Simulation summary

Compound	System	Method	Remark	Areal density of O(film)–W(electrode) contacts [per nm²]	Length of the shortest contact between oxygen in the film and tungsten in the electrode [Å]	Mean contact distance between the film's oxygen and the electrode's tungsten atoms [Å]	Areal density of Zr(film)–W(electrode) contacts [per nm²]	Length of the shortest contact between zirconium in the film and tungsten in the electrode [Å]	Mean contact distance between the film's zirconium and the electrode's tungsten atoms [Å]
short-circuited W(110)/Hf$_{0.5}$Zr$_{0.5}$O$_2$(001)/W(110) capacitor with a polar Pca2_1 film	8 cation planes thick, ordered alloy, bcc W strained to fit the film, abrupt single-domain model, polarization counted from cubic fluorite, with Ti in place of all the outermost cations at its top interface, polarized away from the top interface, at the interface that the polarization points toward	r2SCAN+rVV10	not checked against measurements	8.8	2.02	2.09	15.1	2.83	3.26